{"formula": "hydroxylated (101) face of α-cristobalite SiO₂ with 4.9 OH nm⁻² present as single silanols", "case": "band of the antisymmetric Ga-O stretch of OH bonded to Ga (one mode per cell) at the reacting site before the step Ga-O-H* + HfCl4 → Ga-O-HfCl3* + HCl (earlier: GaMe3 binds at O-H and loses Me as CH4, then H2O replaces the grafted group's Me with OH, releasing CH4 (twice)), 1.6 nm² per periodic cell", "xc": "r2SCAN+rVV10", "mean length of the bonds involved in the stretch [Å]": 1.806, "bond-parallel Cartesian force constant k∥ between the two bonded atoms [eV/Å²]": 18.2}